Computed values

## gallium aluminum phosphide Ga$_{4}$AlP$_{5}$ (Imm2), C replacing P (next to 4 Ga), with 10% carbon
DFT (r2SCAN) results
unit cell dimension a: 3.798 angstrom
cell parameter along the b axis: 18.99 angstrom
c: 5.368 angstrom
average bond length at the dopant site (4 nearest neighbors): 2.020 angstrom
relative change in mean atomic volume: -4.744 %

## ScLiSn (F-43m)
DFT (PBE) results
unit cell dimension a: 6.322 angstrom

## Al2NP (R-3m), C substituting for N, 14.3% C
DFT (r2SCAN) results
unit cell dimension a: 3.136 angstrom
c: 16.60 angstrom
average bond length at the dopant site (6 nearest neighbors): 2.109 angstrom
relative change in mean atomic volume: -0.095 %

## magnesium zinc tungsten oxide MgZnW$_{2}$O$_{8}$ (P2)
DFT (PBEsol) results
unit cell dimension a: 4.683 angstrom
cell parameter along the b axis: 5.698 angstrom
c: 4.930 angstrom
density ρ: 7.389 g/cm^3
average nearest-neighbour interatomic distance: 1.881 angstrom
average distance d$_{avg}$ from Zn to the 6 nearest atoms: 2.099 angstrom

## GeSi$_{5}$N$_{8}$ (Pm), C replacing N (site 1 of 8), with 12.5% carbon
DFT (r2SCAN) results
unit cell dimension a: 7.768 angstrom
cell parameter along the b axis: 2.908 angstrom
c: 7.816 angstrom
average bond length at the dopant site (3 nearest neighbors): 1.858 angstrom
relative change in mean atomic volume: 2.396 %

## Hg$_{4}$ZnSeTe$_{4}$ (R3m)
DFT (PBEsol) results
unit cell dimension a: 4.490 angstrom
c: 55.00 angstrom
density ρ: 7.559 g/cm^3
average nearest-neighbour interatomic distance: 2.712 angstrom
smallest interatomic separation: 2.630 angstrom

## Ti$_{2}$CN (R$\bar{3}$m), P replacing N, 1 in every 7 substituted
DFT (PBEsol) results
unit cell dimension a: 3.044 angstrom
c: 14.94 angstrom
average bond length at the dopant site (6 nearest neighbors): 2.300 angstrom
relative change in mean atomic volume: 4.066 %

## titanium tantalum carbide TiTa$_{3}$C$_{3}$ (R3m), P replacing C (site 1 of 3), with 16.7% phosphorus
DFT (LDA) results
unit cell dimension a: 3.099 angstrom
c: 30.84 angstrom
average bond length at the dopant site (6 nearest neighbors): 2.474 angstrom
relative change in mean atomic volume: 5.303 %

## Li2TaSbO6 (R-3)
DFT (PBE) results
unit cell dimension a: 5.214 angstrom
c: 13.77 angstrom
density ρ: 6.343 g/cm^3
average nearest-neighbour interatomic distance: 1.982 angstrom
smallest interatomic separation: 1.977 angstrom

## Si$_{5}$C$_{3}$Ge$_{2}$ (Cm), B replacing C (site 2 of 3), with 11.1% boron
DFT (PBEsol) results
unit cell dimension a: 11.79 angstrom
cell parameter along the b axis: 3.231 angstrom
c: 8.558 angstrom
average bond length at the dopant site (3 nearest neighbors): 1.998 angstrom
relative change in mean atomic volume: 1.570 %

## In$_{4}$Sb$_{2}$AsP (P$\bar{4}$2m)
DFT (PBE) results
unit cell dimension a: 6.348 angstrom
c: 6.375 angstrom

## GeSb2Se4, sheet
rev-vdW-DF2 results
unit cell dimension a: 3.988 angstrom
thickness excluding van der Waals radii: 10.53 angstrom

## SnGe$_{2}$C$_{3}$ (Cc), N replacing C (site 2 of 3), 1 in every 18 substituted
DFT (PBEsol) results
unit cell dimension a: 5.764 angstrom
cell parameter along the b axis: 10.04 angstrom
c: 5.746 angstrom
average bond length at the dopant site (4 nearest neighbors): 2.086 angstrom
relative change in mean atomic volume: -0.165 %

## scandium iridium silicide Sc$_{4}$Ir$_{7}$Si$_{6}$ (Im$\bar{3}$m)
DFT (r2SCAN) results
unit cell dimension a: 8.024 angstrom

## tungsten vanadium carbide WVC (P3m1)
DFT (r2SCAN) results
unit cell dimension a: 2.972 angstrom
c: 4.567 angstrom
density ρ: 11.73 g/cm^3
average nearest-neighbour interatomic distance: 2.057 angstrom
average distance d$_{avg}$ from W to the 3 nearest atoms: 2.118 angstrom

## MoSTe (Cm)
PBE+D3(BJ) results
unit cell dimension a: 13.52 angstrom
cell parameter along the b axis: 3.321 angstrom
c: 5.719 angstrom
density ρ: 6.746 g/cm^3
average nearest-neighbour interatomic distance: 2.499 angstrom
conventional-cell β: 101.4 °